DFT results

HfZrO4 in Pc, Sc on Hf's site next to Si on Hf's site, polar orthorhombic phase, Hf and Zr in alternate (001) planes, charge 0, spin 1/2, about C1 symmetry, nucleus: Hf with 7 O at 2.10 to 2.23 Å, 3.63 Å from the atom with the most spin; HSE (remark: a lower, rearranged state exists); net unpaired spin inside the atomic Voronoi polyhedron: -0.001 electrons; N_d↑ − N_d↓ in the atom's PAW sphere: -0.001 electrons
GaP, H in an interstitial position complexed with Cd replacing Ga, charge -1, spin 1/2, about C3v symmetry, nucleus: Cd with 4 P at 2.50 to 2.68 Å, part of the defect, 4.18 Å from the atom with the most spin; HSE (remark: this charge is never the stable one); net unpaired spin inside the atomic Voronoi polyhedron: 0.168 electrons; s-orbital spin population in the atom's PAW sphere: 0.047 electrons; p-orbital spin population in the atom's PAW sphere: 0.058 electrons
A-La2O3, native O interstitial complexed with Zr replacing La, charge 0, spin 1/2, about Cs symmetry, nucleus: La with 7 O at 2.28 to 2.78 Å, 5.51 Å from the atom with the most spin; HSE (remark: this charge is never the stable one); net unpaired spin inside the atomic Voronoi polyhedron: 0.001 electrons
monoclinic HfO2 in P21/c, No. 14, Ti replacing Hf complexed with In replacing Hf, charge 0, spin 1/2, about C1 symmetry, nucleus: Ti with 7 O at 1.89 to 2.27 Å, part of the defect, 2.05 Å from the atom with the most spin; PBEsol on HSE06 geometries (remark: a lower, rearranged state exists); net unpaired spin inside the atomic Voronoi polyhedron: -0.029 electrons
beta-Si3N4, Hf replacing Si complexed with C replacing Si, charge +1, spin 1/2, about C1 symmetry, nucleus: Si with 4 N at 1.73 Å, 1.73 Å from the atom with the most spin; PBEsol on HSE06 geometries; net unpaired spin inside the atomic Voronoi polyhedron: 0.009 electrons
Si, Cr in an interstitial position complexed with a substitutional Zn atom, charge +1, spin 3/2, about C3v symmetry, nucleus: Si with 4 Si at 2.35 to 2.37 Å, 6.03 Å from the atom with the most spin, mean of 6 alike; HSE (remark: may be spin-contaminated); net unpaired spin inside the atomic Voronoi polyhedron: -0.019 electrons; s-orbital spin population in the atom's PAW sphere: -0.001 electrons; p-orbital spin population in the atom's PAW sphere: -0.008 electrons; N_d↑ − N_d↓ in the atom's PAW sphere: -0.001 electrons
4H-SiC in P63mc, No. 186, F in an interstitial position complexed with Be replacing Si, 4H polytype, charge 0, spin 1/2, on the hexagonal site of Si, about Cs symmetry, nucleus: Si with 4 C at 1.88 to 1.89 Å, 4.54 Å from the atom with the most spin; PBEsol on HSE06 geometries; net unpaired spin inside the atomic Voronoi polyhedron: 0.009 electrons
wurtzite AlN in P63mc, Hf on Al's site next to Ti on Al's site, charge -1, spin 3/2, about C1 symmetry, nucleus: Ti with 4 N at 2.07 to 2.18 Å, part of the defect and with the most spin; r²SCAN on HSE06 geometries (remark: the ground state is unsure); net unpaired spin inside the atomic Voronoi polyhedron: 1.610 electrons